First-principles data

formula & space group & case & method & result \\
\hline
TcP2O7 & Pa-3 & - & r2SCAN & ρ 3.29 g/cm³; formation energy with respect to competing phases 47 meV per atom; cohesive energy 5.38 eV per atom \\
SrLaTaO5 & C2/m & - & r2SCAN+rVV10 & ρ 7.50 g/cm³; cohesive energy 7.10 eV per atom \\
TiFe₆Zn₂Ga₄ & Immm, No. 71 & - & r2SCAN & ρ 7.44 g/cm³; cohesive energy 3.75 eV per atom; Fermi-level density of states 0.514 per eV per atom \\
(C4H8O4)Cl2 & P-1 & - & r2SCAN+D4 & ρ 1.65 g/cm³; formation energy with respect to competing phases 105 meV per atom \\
YSiTe₃ & P2₁/c, No. 14 & - & r2SCAN+rVV10 & ρ 5.50 g/cm³; cohesive energy 4.21 eV per atom \\
TiCoAs & P6̄2m, No. 189 & - & r2SCAN & ρ 7.49 g/cm³; formation energy with respect to competing phases 140 meV per atom; cohesive energy 4.81 eV per atom; Fermi-level density of states 0.44 per eV per atom \\
Ba₄Zr₃O₁₀ & I4/mmm, No. 139 & no spin & PBE & ρ 6.01 g/cm³; cohesive energy 6.58 eV per atom \\
Rb2MnSe4 & I-42d & - & r2SCAN & ρ 3.79 g/cm³; formation energy with respect to competing phases 56 meV per atom; cohesive energy 3.05 eV per atom \\